Simulation summary

When SrScBO4 (space group Pnma) (temperature: 300) is calculated with Boltzmann equation in PET-MAD, on a structure that the potential relaxed and DFT didn't, the directionally averaged lattice contribution to the thermal conductivity at 300 K (MLFF + BTE) is 5.29 W m-1 K-1, the lattice thermal conductivity (LTC) along the highest-LTC direction, MLFF-based BTE, 300 K is 8.99 W m-1 K-1, the lattice contribution to the thermal conductivity at 300 K, minimized over direction (Boltzmann equation, ML interatomic potential) is 3.29 W m-1 K-1, the κL,max/κL,min at 300 K (MLIP, BTE) is 2.73, the isotopically pure mean κL at 300 K (MLIP, BTE) is 5.38 W m-1 K-1 and the average phonon broadening relative to mode frequency at 300 K from the BTE with a machine-learning force field is 1.8 %. When ordered Cs0.5RbLi1.5Sb (space group R-3m) (temperature: 300) is calculated with Boltzmann equation in PET-OMat, on a structure that the potential relaxed and DFT didn't, the directionally averaged lattice contribution to the thermal conductivity at 300 K (MLFF + BTE) is 0.54 W m-1 K-1, the lattice thermal conductivity (LTC) along the highest-LTC direction, MLFF-based BTE, 300 K is 0.61 W m-1 K-1, the lattice contribution to the thermal conductivity at 300 K, minimized over direction (Boltzmann equation, ML interatomic potential) is 0.39 W m-1 K-1, the κL,max/κL,min at 300 K (MLIP, BTE) is 1.56, the isotopically pure mean κL at 300 K (MLIP, BTE) is 0.57 W m-1 K-1 and the average phonon broadening relative to mode frequency at 300 K from the BTE with a machine-learning force field is 7.2 %. We ran Boltzmann equation in PET-MAD, on a structure that the potential relaxed and DFT didn't on Ag3BO3 (space group R-3c) (temperature: 300) and found that its directionally averaged lattice contribution to the thermal conductivity at 300 K (MLFF + BTE) is 1.73 W m-1 K-1, its lattice thermal conductivity (LTC) along the highest-LTC direction, MLFF-based BTE, 300 K is 2.00 W m-1 K-1, its lattice contribution to the thermal conductivity at 300 K, minimized over direction (Boltzmann equation, ML interatomic potential) is 1.20 W m-1 K-1, its κL,max/κL,min at 300 K (MLIP, BTE) is 1.66, its isotopically pure mean κL at 300 K (MLIP, BTE) is 1.77 W m-1 K-1 and its average phonon broadening relative to mode frequency at 300 K from the BTE with a machine-learning force field is 7.9 %. We ran Boltzmann equation in PET-MAD, on a structure that the potential relaxed and DFT didn't on CuTh2PN2 (space group P63/mmc) (temperature: 300) and found that its directionally averaged lattice contribution to the thermal conductivity at 300 K (MLFF + BTE) is 6.70 W m-1 K-1, its lattice thermal conductivity (LTC) along the highest-LTC direction, MLFF-based BTE, 300 K is 8.35 W m-1 K-1, its lattice contribution to the thermal conductivity at 300 K, minimized over direction (Boltzmann equation, ML interatomic potential) is 3.39 W m-1 K-1, its κL,max/κL,min at 300 K (MLIP, BTE) is 2.46, its isotopically pure mean κL at 300 K (MLIP, BTE) is 6.73 W m-1 K-1 and its average phonon broadening relative to mode frequency at 300 K from the BTE with a machine-learning force field is 1.5 %. We ran Boltzmann equation in PET-MAD, on a structure that the potential relaxed and DFT didn't on CsAgO (space group I4/mmm) (temperature: 300) and found that its directionally averaged lattice contribution to the thermal conductivity at 300 K (MLFF + BTE) is 0.99 W m-1 K-1, its lattice thermal conductivity (LTC) along the highest-LTC direction, MLFF-based BTE, 300 K is 1.11 W m-1 K-1, its lattice contribution to the thermal conductivity at 300 K, minimized over direction (Boltzmann equation, ML interatomic potential) is 0.93 W m-1 K-1, its κL,max/κL,min at 300 K (MLIP, BTE) is 1.19, its isotopically pure mean κL at 300 K (MLIP, BTE) is 0.99 W m-1 K-1 and its average phonon broadening relative to mode frequency at 300 K from the BTE with a machine-learning force field is 4.6 %. When La4O5S (space group P-3m1) (temperature: 300) is calculated with Boltzmann equation in PET-MAD, on a structure that the potential relaxed and DFT didn't, the directionally averaged lattice contribution to the thermal conductivity at 300 K (MLFF + BTE) is 2.56 W m-1 K-1, the lattice thermal conductivity (LTC) along the highest-LTC direction, MLFF-based BTE, 300 K is 2.87 W m-1 K-1, the lattice contribution to the thermal conductivity at 300 K, minimized over direction (Boltzmann equation, ML interatomic potential) is 1.96 W m-1 K-1, the κL,max/κL,min at 300 K (MLIP, BTE) is 1.46, the isotopically pure mean κL at 300 K (MLIP, BTE) is 2.57 W m-1 K-1 and the average phonon broadening relative to mode frequency at 300 K from the BTE with a machine-learning force field is 3.5 %. We ran Boltzmann equation in PET-OMAD (on a structure that the potential relaxed and DFT didn't) on YZnPO (space group R-3m) (temperature: 300) and found that its directionally averaged lattice contribution to the thermal conductivity at 300 K (MLFF + BTE) is 7.80 W m-1 K-1, its lattice thermal conductivity (LTC) along the highest-LTC direction, MLFF-based BTE, 300 K is 9.00 W m-1 K-1, its lattice contribution to the thermal conductivity at 300 K, minimized over direction (Boltzmann equation, ML interatomic potential) is 5.20 W m-1 K-1, its κL,max/κL,min at 300 K (MLIP, BTE) is 1.73, its isotopically pure mean κL at 300 K (MLIP, BTE) is 8.00 W m-1 K-1 and its average phonon broadening relative to mode frequency at 300 K from the BTE with a machine-learning force field is 2.0 %. When BaAs2O6 (space group P-31m) (temperature: 300) is calculated with Boltzmann equation in PET-MAD, on a structure that the potential relaxed and DFT didn't, the directionally averaged lattice contribution to the thermal conductivity at 300 K (MLFF + BTE) is 10.87 W m-1 K-1, the lattice thermal conductivity (LTC) along the highest-LTC direction, MLFF-based BTE, 300 K is 13.69 W m-1 K-1, the lattice contribution to the thermal conductivity at 300 K, minimized over direction (Boltzmann equation, ML interatomic potential) is 5.24 W m-1 K-1, the κL,max/κL,min at 300 K (MLIP, BTE) is 2.61, the isotopically pure mean κL at 300 K (MLIP, BTE) is 10.93 W m-1 K-1 and the average phonon broadening relative to mode frequency at 300 K from the BTE with a machine-learning force field is 1.1 %.